DFT results

[r²SCAN+rVV10] triclinic MgIn10SnTe12Se6 (#1): elastic shear modulus = 12 GPa, elastic modulus (E) = 31 GPa
[r²SCAN] alpha-lithium iridate: elastic shear modulus = 67 GPa, elastic modulus (E) = 173 GPa
[r²SCAN] tetragonal magnesium zirconium nitride MgZr3N4 (#139): elastic shear modulus = 174 GPa, elastic modulus (E) = 421 GPa
[r²SCAN] orthorhombic scandium zirconium nitride Sc4ZrN5 (#65): elastic shear modulus = 176 GPa, elastic modulus (E) = 418 GPa
[r²SCAN] trigonal titanium niobium nitride Ti2NbN4 (#164): elastic shear modulus = 152 GPa, elastic modulus (E) = 388 GPa
[r²SCAN] monoclinic hafnium silicide Hf12Si13 (#10): elastic shear modulus = 95 GPa, elastic modulus (E) = 236 GPa
[r²SCAN+rVV10] tetragonal Li4CuGa2SbS8 (#111): elastic shear modulus = 22 GPa, elastic modulus (E) = 58 GPa
[r²SCAN] tetragonal magnesium platinum oxide Mg2PtO4 (#91): elastic shear modulus = 64 GPa, elastic modulus (E) = 169 GPa
[r²SCAN] cubic erbium gold antimonide Er3Au3Sb4 (#220): elastic shear modulus = 44 GPa, elastic modulus (E) = 113 GPa
[r²SCAN+rVV10] hexagonal Zr-Bi compound ZrBi (#194): elastic shear modulus = 39 GPa, elastic modulus (E) = 102 GPa
[r²SCAN+rVV10] Ti3Au2ZnAl6 (P4/mmm): elastic shear modulus = 82 GPa, elastic modulus (E) = 204 GPa
[r²SCAN] trigonal lanthanum beryllium silicide La2Be29Si4 (#150): elastic shear modulus = 106 GPa, elastic modulus (E) = 240 GPa